First-principles data

Formula, Theory, Shortest bond from adsorbate Ir to surface Ir [Å], Shortest bond from adsorbate C to surface Ir [Å], Ir-C bond length within the adsorbate [Å], Longest C-C bond length within the adsorbate [Å]
Ir(CH2CHCH2)2 adsorbed on Ir(100), rev-vdW-DF2, 2.50, 2.13, 2.11, 1.49